Crystal & Space group & Method & Remark & Mixing energy relative to HfTaSeTe3 and HfTaSeS3 in the Pm structure [meV atom⁻¹] \\
\hline
monoclinic TaHfSeTeS2 & Pm, no. 6 & SevenNet-l3i5 (machine-learned potential) & doubtful: it includes the strain energy of another functional's geometry & 13.20 \\
Hf2Ta2Se2TeS5 & Cm & HSE06 hybrid DFT & doubtful: it includes the strain energy of another functional's geometry & 11.33 \\